Computed values

| Crystal | Case | Functional | Remark | A<sub>iso</sub>(⁷⁵As) [MHz] | ⁷⁵As dipolar hyperfine coupling A<sub>dip</sub> (A∥ = A<sub>iso</sub> + 2A_dip) [MHz] |
|---|---|---|---|---|---|
| zinc-blende gallium arsenide | manganese-on-gallium substitution (Mn<sub>Ga</sub>), charge 0, spin 2, about C3v symmetry, nucleus: As with 4 Ga at 2.45 to 2.46 Å, 6.2 Å from the atom with the most spin, mean of 3 alike | DD-PBE0 on HSE06 geometries | the isotropic part lacks core polarization | 4.22 | -2.05 |